Simulation summary

Q: What does r2SCAN, for the best-conducting or the mean polarisation give for T2-Ta<sub>5</sub>SiB<sub>2</sub> (remark: above a zero of ε1 at 0.64 eV that is too damped to count)?
A: The lowest plasmon excitation energy (polarization-averaged or polarized along the best-conducting direction) is 22.53 eV.

Task: estimate the r2SCAN, for the best-conducting or the mean polarisation result for Ca3GaN [Pm-3m] (remark: above a zero of ε1 at 1.50 eV that is too damped to count).
Answer: lowest plasmon excitation energy (polarization-averaged or polarized along the best-conducting direction) 7.02 eV

Q: What does PBEsol, for the best-conducting or the mean polarisation give for MgZrS<sub>2</sub> [P4/mmm, #123] (wavelength: 633, thickness: 10)?
A: The lowest plasmon excitation energy (polarization-averaged or polarized along the best-conducting direction) is 2.90 eV.

Task: estimate the r2SCAN+rVV10, for the best-conducting or the mean polarisation result for Nb<sub>6</sub>PdPt [Pm-3, #200].
Answer: lowest plasmon excitation energy (polarization-averaged or polarized along the best-conducting direction) 14.10 eV

Task: estimate the PBEsol, for the best-conducting or the mean polarisation result for Mg<sub>3</sub>Pd<sub>3</sub>SnSb<sub>2</sub> [P3m1, #156] (wavelength: 633, thickness: 10).
Answer: lowest plasmon excitation energy (polarization-averaged or polarized along the best-conducting direction) 2.17 eV

Task: estimate the r2SCAN, for the best-conducting or the mean polarisation result for SbP [Fm-3m, #225].
Answer: lowest plasmon excitation energy (polarization-averaged or polarized along the best-conducting direction) 5.50 eV

Q: What does r2SCAN, for the best-conducting or the mean polarisation give for MgAuAl [F-43m]?
A: The lowest plasmon excitation energy (polarization-averaged or polarized along the best-conducting direction) is 2.98 eV.

Task: estimate the PBEsol, for the best-conducting or the mean polarisation result for SrIn<sub>4</sub> [I4/mmm, #139] (wavelength: 300, thickness: 10).
Answer: lowest plasmon excitation energy (polarization-averaged or polarized along the best-conducting direction) 10.58 eV

Q: What does r2SCAN, for the best-conducting or the mean polarisation give for SrMgBiSb [P4/nmm]?
A: The lowest plasmon excitation energy (polarization-averaged or polarized along the best-conducting direction) is 1.83 eV.

Task: estimate the r2SCAN, for the best-conducting or the mean polarisation result for Li2PbSn2 [Cmmm].
Answer: lowest plasmon excitation energy (polarization-averaged or polarized along the best-conducting direction) 13.14 eV

Task: estimate the r2SCAN, for the best-conducting or the mean polarisation result for MgGaGe [P4/nmm, #129].
Answer: lowest plasmon excitation energy (polarization-averaged or polarized along the best-conducting direction) 14.19 eV

Task: estimate the r2SCAN, for the best-conducting or the mean polarisation result for PtIn2 [Fm-3m] (remark: above a zero of ε1 at 2.61 eV that is too damped to count).
Answer: lowest plasmon excitation energy (polarization-averaged or polarized along the best-conducting direction) 12.91 eV

Task: estimate the r2SCAN, for the best-conducting or the mean polarisation result for CaMgP<sub>2</sub> [R-3m, #166] (remark: above a zero of ε1 at 3.87 eV that is too damped to count).
Answer: lowest plasmon excitation energy (polarization-averaged or polarized along the best-conducting direction) 15.83 eV

Task: estimate the r2SCAN, for the best-conducting or the mean polarisation result for NaCl-type ZrS.
Answer: lowest plasmon excitation energy (polarization-averaged or polarized along the best-conducting direction) 4.12 eV

Q: What does r2SCAN+rVV10, for the best-conducting or the mean polarisation give for TlPbTe<sub>2</sub>Cl<sub>2</sub> [Cmcm, #63]?
A: The lowest plasmon excitation energy (polarization-averaged or polarized along the best-conducting direction) is 2.34 eV.

Task: estimate the PBEsol, for the best-conducting or the mean polarisation result for Sr<sub>2</sub>In [I4/mmm, #139] (wavelength: 555, thickness: 10).
Answer: lowest plasmon excitation energy (polarization-averaged or polarized along the best-conducting direction) 9.07 eV

Q: What does PBE, for the best-conducting or the mean polarisation give for Y<sub>2</sub>HgZn<sub>3</sub> [P6/mmm, #191] (wavelength: 633, thickness: 10)?
A: The lowest plasmon excitation energy (polarization-averaged or polarized along the best-conducting direction) is 12.94 eV.

Q: What does r2SCAN+rVV10, for the best-conducting or the mean polarisation give for PtTeI [P4<sub>2</sub>/mmc, #131]?
A: The lowest plasmon excitation energy (polarization-averaged or polarized along the best-conducting direction) is 18.12 eV.

Task: estimate the r2SCAN, for the best-conducting or the mean polarisation result for AgIBr [P-1, #2] (wavelength: 700, thickness: 10).
Answer: lowest plasmon excitation energy (polarization-averaged or polarized along the best-conducting direction) 3.10 eV

Task: estimate the r2SCAN, for the best-conducting or the mean polarisation result for ZrSiSe [P4/nmm, #129] (remark: above a zero of ε1 at 1.48 eV that is too damped to count).
Answer: lowest plasmon excitation energy (polarization-averaged or polarized along the best-conducting direction) 19.61 eV

Q: What does r2SCAN, for the best-conducting or the mean polarisation give for BaRu<sub>2</sub>Ge<sub>2</sub> [Fddd, #70]?
A: The lowest plasmon excitation energy (polarization-averaged or polarized along the best-conducting direction) is 12.25 eV.

Q: What does r2SCAN, for the best-conducting or the mean polarisation give for BaMgHg [P4/nmm, #129]?
A: The lowest plasmon excitation energy (polarization-averaged or polarized along the best-conducting direction) is 7.35 eV.

Task: estimate the PBEsol, for the best-conducting or the mean polarisation result for CaPd<sub>3</sub>P [Pm-3m, #221] (wavelength: 800, thickness: 10) (remark: above a zero of ε1 at 1.53 eV that is too damped to count).
Answer: lowest plasmon excitation energy (polarization-averaged or polarized along the best-conducting direction) 11.32 eV

Q: What does r2SCAN, for the best-conducting or the mean polarisation give for HfZrAsI<sub>2</sub> [P3m1, #156] (wavelength: 633, thickness: 10)?
A: The lowest plasmon excitation energy (polarization-averaged or polarized along the best-conducting direction) is 18.59 eV.

Q: What does PBEsol, for the best-conducting or the mean polarisation give for PdCu<sub>4</sub>Ga<sub>2</sub> [R-3m, #166] (wavelength: 800, thickness: 10) (remark: above a zero of ε1 at 3.01 eV that is too damped to count)?
A: The lowest plasmon excitation energy (polarization-averaged or polarized along the best-conducting direction) is 14.22 eV.

Q: What does r2SCAN, for the best-conducting or the mean polarisation give for ScTiNi<sub>2</sub>Si<sub>2</sub> [P2<sub>1</sub>/m, #11]?
A: The lowest plasmon excitation energy (polarization-averaged or polarized along the best-conducting direction) is 18.07 eV.

Q: What does r2SCAN+rVV10, for the best-conducting or the mean polarisation give for Mg<sub>2</sub>Pt<sub>3</sub>CuBi<sub>3</sub> [P3m1, #156] (remark: above a zero of ε1 at 2.07 eV that is too damped to count)?
A: The lowest plasmon excitation energy (polarization-averaged or polarized along the best-conducting direction) is 14.07 eV.

Task: estimate the r2SCAN+rVV10, for the best-conducting or the mean polarisation result for Li<sub>6</sub>Al<sub>5</sub>H<sub>5</sub> [R-3m, #166] (wavelength: 633, thickness: 10).
Answer: lowest plasmon excitation energy (polarization-averaged or polarized along the best-conducting direction) 15.24 eV

Task: estimate the r2SCAN, for the best-conducting or the mean polarisation result for CaGeAs [Cmcm, #63].
Answer: lowest plasmon excitation energy (polarization-averaged or polarized along the best-conducting direction) 14.26 eV

Task: estimate the r2SCAN, for the best-conducting or the mean polarisation result for LuRu<sub>3</sub>C [Pm-3m, #221].
Answer: lowest plasmon excitation energy (polarization-averaged or polarized along the best-conducting direction) 12.83 eV

Q: What does PBEsol, for the best-conducting or the mean polarisation give for MgCuSn [P4/nmm, #129] (wavelength: 633, thickness: 10)?
A: The lowest plasmon excitation energy (polarization-averaged or polarized along the best-conducting direction) is 13.32 eV.

Task: estimate the r2SCAN, for the best-conducting or the mean polarisation result for SrRhGe<sub>3</sub> [I4mm, #107].
Answer: lowest plasmon excitation energy (polarization-averaged or polarized along the best-conducting direction) 15.35 eV